| formula | symmetry | system | method | surface energy [J/m²] |
|---|---|---|---|---|
| (110)-oriented Rh4Mo surface | I4/m | 12.8 Å thick layer | DFT (PBEsol) | 2.94 |